Calculated properties

BaCaTi$_{2}$O$_{6}$ (space group Cm), same cell size and shape as BaSrTi$_{2}$O$_{6}$ by LDA+U => calculated band gap E$_{g}$ 2.45 eV
C12H16CdN2O8 (space group C2/m), at 4.5 GPa by LDA => calculated band gap E$_{g}$ 2.72 eV
PbTiAs2O8 (space group P-3), on the lattice of BaTiAs2O8 by HSE06 => calculated band gap E$_{g}$ 4.37 eV
SiSb$_{4}$Se$_{7}$ (space group P$\bar{3}$m1) by HSE06 => calculated band gap E$_{g}$ 0.31 eV
C10H6Ga2F4N4 (space group C2/m), +1.5% uniaxial strain along [001] by HSE06+D3(BJ) => calculated band gap E$_{g}$ 4.99 eV
As$_{8}$Te$_{3}$ (space group R$\bar{3}$m), pressure: 1 GPa by rev-vdW-DF2 => calculated band gap E$_{g}$ 0.00 eV
Ti$_{2}$IrPtNi$_{2}$Tl$_{2}$ (space group P$\bar{4}$m2) by HSE06 => calculated band gap E$_{g}$ 0.00 eV
VMo$_{2}$Se$_{2}$Te$_{4}$ (space group P3m1), same cell size and shape as HfMo$_{2}$Se$_{2}$Te$_{4}$ by rVV10 => calculated band gap E$_{g}$ 0.00 eV
Ba$_{3}$Ag$_{2}$Bi$_{4}$ (space group C2/m) by HSE06 => calculated band gap E$_{g}$ 0.00 eV
CdGa4Bi4Se (space group R3m) by r2SCAN => calculated band gap E$_{g}$ 0.00 eV
ZnSb$_{2}$SeSCl$_{2}$ (space group Cm) by HSE06 => calculated band gap E$_{g}$ 1.80 eV
ilmenite NiTiO$_{3}$ (space group R$\bar{3}$), pressure: 12 GPa by r²SCANh => calculated band gap E$_{g}$ 3.35 eV